First-principles data

[EV93] Sr3TiO5 [I4/mcm], vanadium substitutional on titanium, 1 in 4: total spin magnetic moment of the cell = 1.002 μ_B, maximum local spin moment = 0.878 μ_B
[EAM (force field)] PdPt5CoAl2 [Fmm2]: Voigt–Reuss–Hill shear modulus = 65.08 GPa, Young's modulus (Voigt–Reuss–Hill average) = 178.4 GPa, highest Γ-point phonon frequency of the simulation cell = 301.2 cm⁻¹, Hill-averaged Poisson ratio = 0.371, isotropic aggregate VP = 4.581 km s⁻¹, transverse wave speed cT in a polycrystalline solid = 2.075 km s⁻¹
[DFT (PBEsol)] SrCa11 [P4/mmm], Y substituting for Ca (site 3 of 5), 1 in 22: density of states within about 0.4 eV of the Fermi energy = 1.268 states/eV per atom
[AM05] CsCaP [P4/nmm], neutral P_i, 48-atom cell: total spin magnetic moment of the cell = 1 μ_B, maximum local spin moment = 0.328 μ_B
[hybrid DFT (HSE06)] Cs2SnHgBr6 [R-3], neutral Hg-on-Cs antisite, 30-atom cell, from the pure elements (remark: doubtful: it includes the strain energy of another functional's geometry): formation energy E_f = 4.1 eV
[hybrid DFT (HSE06)] Na5Cl4Br(110) surface [C2/m], 7.6 Å film: computed band gap = 5.5 eV
[DFT (PBEsol)] FePdNi3 [P-1]: min. optical phonon freq. at Γ (imag. as negative) = 123.8 cm⁻¹
[PET-OMat-S (machine-learned potential)] Au3Zn8 [C2/m]: Voigt–Reuss–Hill shear modulus = 17.01 GPa, Young's modulus (Voigt–Reuss–Hill average) = 48.07 GPa, highest Γ-point phonon frequency of the simulation cell = 164.3 cm⁻¹, Hill-averaged Poisson ratio = 0.413, isotropic aggregate VP = 3.259 km s⁻¹, transverse wave speed cT in a polycrystalline solid = 1.254 km s⁻¹
[hybrid DFT (HSE06)] Ag2SiSeTe2 [Cmc21]: a = 13.21 angstrom, b = 7.555 angstrom, lattice parameter c = 6.881 angstrom, mass per unit volume = 5.590 g/cc, mean nearest-neighbour (NN) spacing = 2.515 angstrom, smallest interatomic separation = 2.354 angstrom
[WC] Au2Ag(100) surface [Cmcm], 10.2 Å film: vacuum work function = 4.8 eV
[DFT (PBEsol)] Cd4S3Se [Cm]: E_f = -0.6 eV per atom
[MN15] YAP (yttrium monoaluminate), H_O (5-fold site), 4.17% H: computed largest spacing between adjacent energy levels near the Fermi level = 5.525 eV, computed energy gap between occupied and unoccupied states = 3.323 eV, total spin magnetic moment of the cell = 1 μ_B, maximum local spin moment = 0.289 μ_B
[HSE12] Pb3SeTe2 [Pmmn], (010) surface, 9.5 Å film: computed band gap = 1.4 eV
[DFT (r2SCAN)] CoSbS3 [C2/m], sheet, 2 layers: VBM depth below vacuum = 5.2 eV
[hybrid DFT (HSE06)] Ba2CdBi2 [Cmc21], (100) surface, 5.0 Å film: VBM depth below vacuum = 3.0 eV
[DFT (r2SCAN)] SrSnP2O8 [P-3], neutral O vacancy (2-fold site), 36-atom cell, from the pure elements: formation energy E_f = 4.1 eV